{"formula": "h-BN", "case": "vacancy on the B sublattice, at the measured lattice, charge -1, spin 1, about D3h symmetry, nucleus: B with 3 N at 1.40 to 1.47 Å, 1.4 Å from the atom with the most spin, mean of 6 alike", "xc": "HSE06", "remark": "in a test radical the isotropic part was over 25% off the all-electron value", "smallest-magnitude ¹¹B A-tensor principal component [MHz]": -1.81, "intermediate-magnitude principal value of the ¹¹B hyperfine tensor [MHz]": -4.35, "largest-magnitude principal value of the ¹¹B hyperfine tensor [MHz]": 5.30, "core contribution to A_iso(¹¹B) [MHz]": 0.47}